| Crystal | System | Method | Remark | Hafnium 4f7/2 core-electron binding energy shift (ΔCEBE) from the same level in the substrate [eV] |
|---|---|---|---|---|
| hydroxylated monoclinic HfO2(-111), with 2.3 terminal OH and 2.3 bridging OH per nm² | surface Hf atom (bonded to 6 O and H; 1.7 Å below the adsorbate-free surface's top heavy atom) beside intact adsorbed Hf(NEt2)4, coverage 0.57 per nm² | PBEsol ΔSCF on r²SCAN+rVV10 geometries | its lab check passed, but had no case like this; at best metastable, as a reacted form is lower; less sure, as electrons probably drifted into a level that the hole pulls down; less sure for a transition metal in a compound | 0.02 |